First-principles data

According to r2SCAN-L, CeHI2 (space group P63/mmc) (remark: doubtful: it includes the strain energy of another functional's geometry) has an energy of formation of -1.49 eV per atom.

According to DFT (r2SCAN), Al4InGaN2 (space group P-6m2) has an energy of formation of -0.38 eV per atom.

At the DFT (PBEsol) level, Mg2Sn2S3Se (space group R-3m) shows an energy of formation of -0.89 eV per atom.

According to DFT (PBEsol), the Cu-Ni compound Cu4Ni (space group I4/mmm) has an energy of formation of 0.01 eV per atom.

According to hybrid DFT (HSE06), KYHfTiO6 (space group F-43m) (remark: doubtful: it includes the strain energy of another functional's geometry) has an energy of formation of -3.06 eV per atom.

According to LAK, Zn2Al3GaTe8 (zinc aluminum gallium telluride) (space group C2) (remark: doubtful: it includes the strain energy of another functional's geometry) has an energy of formation of -0.52 eV per atom.

At the DFT (PBEsol) level, CaCuFeGe2 (space group I-4m2) (remark: not the ground state) shows an energy of formation of -0.35 eV per atom.

According to PBEsol+D3, H5PCl2 (space group Imm2) has an energy of formation of -0.50 eV per atom.

At the DFT (r2SCAN) level, Ta2C3 (space group Cmcm) shows an energy of formation of 0.34 eV per atom.

At the GAM level, YMnPdGe2 (yttrium manganese palladium germanide) (space group I-4m2) shows an energy of formation of -0.44 eV per atom.

At the PET-OMat-S (machine-learned potential) level, CoPdSi4 (space group R-3m) shows an energy of formation of -0.34 eV per atom.

At the hybrid DFT (HSE06) level, Sr3WS6 (strontium tungsten sulfide) (space group C2/m) (remark: doubtful: it includes the strain energy of another functional's geometry) shows an energy of formation of -1.35 eV per atom.

At the hybrid DFT (HSE06) level, Mg3NiO4 (magnesium nickel oxide) (space group Cmmm) shows an energy of formation of -2.48 eV per atom.

At the DFT (LDA) level, FeNi6Ge (iron nickel germanide) (space group P4/mmm) (remark: doubtful: it includes the strain energy of another functional's geometry) shows an energy of formation of -0.18 eV per atom.

At the hybrid DFT (HSE06) level, Ag4CuBr5 (space group R3m) shows an energy of formation of -0.55 eV per atom.

At the vdW-DF2 level, the Zr-In-Cd-Ga compound Zr8In4Cd3Ga (space group I4/mmm) (remark: doubtful: it includes the strain energy of another functional's geometry) shows an energy of formation of -0.09 eV per atom.

At the WC level, Cu5RuAl6 (space group Cmmm) shows an energy of formation of -0.29 eV per atom.

At the r2SCAN-L level, W2B3 (tungsten boride) (space group Imm2) (remark: doubtful: it includes the strain energy of another functional's geometry) shows an energy of formation of -0.25 eV per atom.

At the hybrid DFT (HSE06) level, SrMnZnP (strontium manganese zinc phosphide) (space group P4/nmm) (remark: doubtful) shows an energy of formation of -0.53 eV per atom.

At the DFT (PBEsol) level, CsNa2Sb (cesium sodium antimonide) (space group R3m) shows an energy of formation of -0.39 eV per atom.

According to MACE-MPA-0 (machine-learned potential), the Ba-Au-Zn-Ga compound Ba2Au4Zn3Ga (space group P-4m2) has an energy of formation of -0.52 eV per atom.

According to DFT (r2SCAN), the Co-Cu-Al compound CoCuAl6 (space group P-6m2) has an energy of formation of -0.14 eV per atom.

According to DFT (PBEsol), SnHg3S4 (tin mercury sulfide) (space group P-43m) has an energy of formation of -0.15 eV per atom.

According to vdW-DF-cx, PdSBr (space group C2/m) has an energy of formation of -0.51 eV per atom.